Computed values

Within MACE-MPA-0 (machine-learned potential), FePtNi14 in Amm2 is found to have a mean atomic volume of 11 Å3/atom.

IrYGe$_{2}$ in Cmcm (at p = 6 GPa) was studied in PET-OMAD-S (machine-learned potential), where its mean atomic volume equals 18 Å3/atom.

MnMo$_{2}$Ti in F$\bar{4}$3m was studied in PET-OMat-S (machine-learned potential), where its mean atomic volume equals 14 Å3/atom.

Zn$_{2}$PtSi in P6$_{3}$/mmc was studied in r2SCAN, where its mean atomic volume equals 15 Å3/atom.

Within PBEsol, Ba2Au6SiGe in P4mm (at 6 GPa) is found to have a mean atomic volume of 21 Å3/atom.

Ga7AlTeSe7 in P3m1 (-1% uniaxial strain along [1-100]) was studied in r²SCAN+D3(BJ), where its mean atomic volume equals 25 Å3/atom.

PtPd$_{7}$Zr in Imm2 was studied in PET-OMat-S (machine-learned potential), where its mean atomic volume equals 16 Å3/atom.

LaSH in P$\bar{6}$m2 was studied in PET-OMAD-S (machine-learned potential), where its mean atomic volume equals 18 Å3/atom.

Within PBEsol, Sn$_{3}$ZnPb$_{2}$S$_{6}$ in C2/m is found to have a mean atomic volume of 23 Å3/atom.

Within r2SCAN, ordered CdS$_{0.5}$Se$_{0.25}$Te$_{0.25}$ in P$\bar{4}$m2 is found to have a mean atomic volume of 29 Å3/atom.

Within PBEsol, PtCuPTe2 in Cmc21 is found to have a mean atomic volume of 21 Å3/atom.

Within PET-OMAD-S (machine-learned potential), ordered Mg$_{0.5}$Hg$_{0.5}$SiAs$_{2}$ in Aem2 is found to have a mean atomic volume of 24 Å3/atom.

Within PBEsol, RuKO$_{3}$ in Pm$\bar{3}$m is found to have a mean atomic volume of 11 Å3/atom.

Within PBEsol, Ti$_{3}$N in P6$_{3}$22 is found to have a mean atomic volume of 13 Å3/atom.

Within PET-OMat-S (machine-learned potential), InCuAuNi in F$\bar{4}$3m is found to have a mean atomic volume of 15 Å3/atom.

BeSe2 in Pnnm (at 2 GPa) was studied in PBE0, where its mean atomic volume equals 17 Å3/atom.